First-principles data

## cubic MoC
LDA results
density of electronic states g(E) within roughly 0.2 eV on either side of the Fermi level: 0.642 states/eV per atom
average band velocity magnitude at E_F: 5.808 10⁵ m/s

## NiSi2 (I4/mcm), +2.4% biaxial strain in the (001) plane
PBEsol results
density of electronic states g(E) within roughly 0.2 eV on either side of the Fermi level: 0.342 states/eV per atom
strain-induced change in total energy: 16.06 meV/atom
average of the two in-plane principal stresses (tension taken as positive): 8.426 GPa

## Ag2In (No. 8), under biaxial strain of +1.2% in the (001) plane
LAK results
density of electronic states g(E) within roughly 0.2 eV on either side of the Fermi level: 0.220 states/eV per atom

## WTiCSi (No. 160)
LDA results
density of electronic states g(E) within roughly 0.2 eV on either side of the Fermi level: 0.722 states/eV per atom
average band velocity magnitude at E_F: 3.778 10⁵ m/s

## ZrVCN (P4/mmm), on the lattice of ZrNbCN
WC results
density of electronic states g(E) within roughly 0.2 eV on either side of the Fermi level: 0.614 states/eV per atom
average band velocity magnitude at E_F: 3.945 10⁵ m/s
spin polarization around the Fermi energy: 19.84 %

## V4SSeTe6, sheet
LDA results
density of electronic states g(E) within roughly 0.2 eV on either side of the Fermi level: 0.860 states/eV per atom
spin polarization around the Fermi energy: -6.31 %
maximum spin magnetic moment on a single atom: 0.401 Bohr magnetons

## TiN, under biaxial strain of +1.6% in the (111) plane
SCAN results
density of electronic states g(E) within roughly 0.2 eV on either side of the Fermi level: 0.408 states/eV per atom
average band velocity magnitude at E_F: 7.237 10⁵ m/s

## SbFeO3 (No. 160), under uniaxial strain of +1.5% in the [1-100] direction
LAK results
density of electronic states g(E) within roughly 0.2 eV on either side of the Fermi level: 0.114 states/eV per atom
spin polarization around the Fermi energy: -16.53 %
maximum spin magnetic moment on a single atom: 4.216 Bohr magnetons

## HfSnSe4 (Cmmm)
PBE results
density of electronic states g(E) within roughly 0.2 eV on either side of the Fermi level: 0.171 states/eV per atom

## Fe2MnNi (P3m1)
PBE results
density of electronic states g(E) within roughly 0.2 eV on either side of the Fermi level: 1.301 states/eV per atom
average band velocity magnitude at E_F: 2.522 10⁵ m/s
spin polarization around the Fermi energy: -7.78 %
maximum spin magnetic moment on a single atom: 2.016 Bohr magnetons
direction-averaged ω_p: 4.943 eV
Drude ħω_p (ab-plane component): 5.335 eV

## ZrVMoSi6 (No. 3), under biaxial strain of -0.8% in the (001) plane
RPBE results
density of electronic states g(E) within roughly 0.2 eV on either side of the Fermi level: 0.358 states/eV per atom

## ZrNi (No. 129), P = 7.5 GPa
PBE results
density of electronic states g(E) within roughly 0.2 eV on either side of the Fermi level: 0.982 states/eV per atom
average band velocity magnitude at E_F: 3.059 10⁵ m/s

## ZrCuPb (No. 194), under biaxial strain of +1.2% in the (0001) plane
PBE results
density of electronic states g(E) within roughly 0.2 eV on either side of the Fermi level: 0.405 states/eV per atom
strain-induced change in total energy: 2.869 meV/atom
average of the two in-plane principal stresses (tension taken as positive): 2.030 GPa

## Sn2AsBr (Amm2), +3% uniaxial strain along [100]
rev-vdW-DF2 results
remark: doubtful
density of electronic states g(E) within roughly 0.2 eV on either side of the Fermi level: 0.099 states/eV per atom

## ZnGePSb (No. 25)
PBEsol results
density of electronic states g(E) within roughly 0.2 eV on either side of the Fermi level: 0.177 states/eV per atom
average band velocity magnitude at E_F: 3.578 10⁵ m/s

## Co2Pt2PbGe (No. 187)
PBEsol results
density of electronic states g(E) within roughly 0.2 eV on either side of the Fermi level: 0.914 states/eV per atom
spin polarization around the Fermi energy: -52.21 %
maximum spin magnetic moment on a single atom: 1.441 Bohr magnetons

## Gd2CuO4 (No. 139)
PBEsol results
remark: doubtful
density of electronic states g(E) within roughly 0.2 eV on either side of the Fermi level: 0.109 states/eV per atom
spin polarization around the Fermi energy: 10.22 %

## TaSbS5 (I4mm)
PBEsol results
density of electronic states g(E) within roughly 0.2 eV on either side of the Fermi level: 0.447 states/eV per atom

## HfTiCSi (No. 160), under biaxial strain of +1.5% in the (0001) plane
PBEsol results
density of electronic states g(E) within roughly 0.2 eV on either side of the Fermi level: 0.431 states/eV per atom
average band velocity magnitude at E_F: 4.598 10⁵ m/s

## Nb6AlP (No. 200)
LDA results
density of electronic states g(E) within roughly 0.2 eV on either side of the Fermi level: 1.094 states/eV per atom

## Sc2YN3 (No. 139)
PBEsol results
density of electronic states g(E) within roughly 0.2 eV on either side of the Fermi level: 0.026 states/eV per atom

## orthorhombic PtSi, under biaxial strain of -0.75% in the (010) plane
r2SCAN results
density of electronic states g(E) within roughly 0.2 eV on either side of the Fermi level: 0.214 states/eV per atom
strain-induced change in total energy: 1.186 meV/atom
average of the two in-plane principal stresses (tension taken as positive): -1.882 GPa

## Ni2In3 (P-3m1), at 9 GPa
r2SCAN results
density of electronic states g(E) within roughly 0.2 eV on either side of the Fermi level: 0.283 states/eV per atom

## Sb2V2P3Cl3 (No. 25)
AM05 results
density of electronic states g(E) within roughly 0.2 eV on either side of the Fermi level: 0.695 states/eV per atom
spin polarization around the Fermi energy: 44.01 %
maximum spin magnetic moment on a single atom: 1.857 Bohr magnetons